{"formula": "amorphous InGaZnO4", "case": "O atom (bonded to 2 In and 1 Zn; 2.81 Å from the defect) at an O vacancy holding one H (charge -1; as H on metal; the missing O was bonded to 1 In, 1 Ga and 2 Zn; nearest metals Ga at 1.7 Å, Zn at 2.0 Å, Zn at 2.4 Å, In at 3.1 Å and Ga at 3.2 Å)", "xc": "HSE06 on r2SCAN geometries", "remark": "such values missed their lab check; a learned potential made the glass; it may ionize in a larger cell; metals trap two of the electrons, and in HSE06 such forms are almost never as stable as charge +1; the sign means little, as η is near 1", "nuclear quadrupole coupling constant C_Q of ¹⁷O [MHz]": 5.59}